First-principles data

At the r²SCAN level, ZrCuSiAs-type LaZnAsO in P4/nmm (temperature: 300) shows a lattice thermal conductivity along c at 300 K by the Boltzmann equation in r2SCAN of 3.14 W/(m K).

At the r2SCAN+D4 level, the (0001) surface of rhombohedral Bi2Te3 in R-3m shows a surface energy of 0.1 J/m2.

According to Meep, on r2SCAN, Ag4MgSc3 in #123 has a contrast of the mask's dense lines of 93.7 % and a mask's difference in best focus between two pitches of 8.8 nm.

According to r2SCAN, for the best-conducting or the mean polarisation, C3Mo2Sm2 in #12 (remark: above a zero of ε1 at 0.91 eV that is too damped to count) has an energy of the lowest plasmon for the best-conducting or the mean polarisation of 13.38 eV.

According to r²SCAN, the AgGa6Na(111) surface in #123 has a work function of 3.9 eV.

At the HSE06 level, Cs2Se in Pnma shows a calculated band gap of 2.9 eV.

According to a learned potential, in random cells that it relaxed and DFT didn't, GaTe2Y3 in #12 (pair: Ga Te) has an ordering energy by a learned potential, in cells that it relaxed and DFT didn't of 25 meV per atom.

According to Meep, on r2SCAN+rVV10, BiTeZr3 in #129 (gap: HSE06, wavelength: 193, period: 100, width: 30, height: 150) has a wire-grid extinction ratio at 193 nm of 17.5 dB and a wire-grid transmittance at 193 nm of 30 %.

According to LDA, Hg2SeS in P-4m2 has a bulk modulus of 62 GPa.

According to r2SCAN+U+rVV10, Cu2Mg(PO4)2 in P1 (remark: without scattering by spins) has a lattice thermal conductivity along a at 300 K by the Boltzmann equation in r2SCAN+U of 7.71 W/(m K), a lattice thermal conductivity along b at 300 K by the Boltzmann equation in r2SCAN+U of 6.12 W/(m K), a lattice thermal conductivity along c at 300 K by the Boltzmann equation in r2SCAN+U of 7.16 W/(m K), a mean lattice thermal conductivity with one isotope of each element at 300 K by the Boltzmann equation in r2SCAN+U of 6.73 W/(m K) and a lattice thermal conductivity in r2SCAN+U with dispersion forces at 300 K in the best direction of 8.46 W/(m K).

According to DD-RSH-CAM with spin-orbit coupling, AlO6TeY in #163 has a calculated band gap of 7.5 eV.

According to DD-RSH-CAM with spin-orbit coupling, Sr2CaAlO4F in Fmmm has a calculated band gap of 7.9 eV.

At the r²SCAN level, russellite Bi2O6W (temperature: 300) shows a lattice thermal conductivity in its best direction at 300 K by the Boltzmann equation in r2SCAN of 2.39 W/(m K), a mean lattice thermal conductivity with one isotope of each element at 300 K by the Boltzmann equation in r2SCAN of 1.97 W/(m K), a share of the heat-carrying phonons' scattering that is by four-phonon collisions at 300 K by the Boltzmann equation in r2SCAN of 12.0 %, a free path beyond which half of the heat is carried at 300 K by the Boltzmann equation in r2SCAN of 2.9 nm, a lattice thermal conductivity along a at 300 K by the Boltzmann equation in r2SCAN of 2.27 W/(m K) and a lattice thermal conductivity along b at 300 K by the Boltzmann equation in r2SCAN of 1.22 W/(m K).

At the HSE06 level, brownmillerite Sr2In2O5 in Ima2 shows a calculated least direct gap of 2.31 eV.

According to r2SCAN+rVV10, GeY2 in #63 has a calculated band gap of 0.0 eV.

At the r²SCAN level, the Li4O5Ti2(110) surface in #65 shows a surface energy of 0.9 J/m2.

According to r²SCAN, AsCoV in #62 has a largest atomic moment of 1.70 μB and a magnetisation of 0.00 T.

According to r2SCAN+rVV10, Nd4SbTe3 in #65 has a least plasma energy over polarisations of 4.21 eV, a ratio of the second-greatest to the greatest of the three principal plasma energies of 0.93, a share of sunlight that a flat surface absorbs of 51 %, a plasmonic quality −ε1/ε2 at 800 nm of 1.31, a reflectance at 800 nm of 57 % and a contrast of the reflectance between polarisations at 800 nm of 5 points.

According to PBEsol, B4CrY in #55 (temperature: 300) (remark: without scattering by spins) has a lattice thermal conductivity in its best direction at 300 K by the Boltzmann equation in PBEsol of 59.28 W/(m K), a mean lattice thermal conductivity with one isotope of each element at 300 K by the Boltzmann equation in PBEsol of 58.90 W/(m K), a lattice thermal conductivity along a at 300 K by the Boltzmann equation in PBEsol of 57.89 W/(m K), a lattice thermal conductivity along b at 300 K by the Boltzmann equation in PBEsol of 53.94 W/(m K) and a lattice thermal conductivity along c at 300 K by the Boltzmann equation in PBEsol of 59.28 W/(m K).

According to r2SCAN+U, Li2MnO8Ti3 in #159 has a calculated least direct gap of 1.75 eV.

According to r²SCAN, MoTaW in #42 has a bulk modulus of 264 GPa.

According to r2SCANh, O10Sn2Ti3 in #35 (remark: without LO-TO splitting) has a top optical phonon of 808 cm-1.

At the r²SCAN level, LiBa3Ti5Ta3O21 in Cmc21 shows a density of 6.13 g/cm³, an energy above competing phases of -2 meV/atom and a cohesive energy of 6.78 eV/atom.

According to r2SCAN+U, h-Fe3O4 in #63 has a calculated least direct gap of 1.25 eV.